Within N12, MoTa3 in C2/m (remark: doubtful: it includes the strain energy of another functional's geometry) is found to have an E_f of -0.1 eV per atom.
Ga2IrCr in Fm-3m was studied in MS-B86bl (remark: doubtful: it includes the strain energy of another functional's geometry), where its E_f equals -0.3 eV per atom.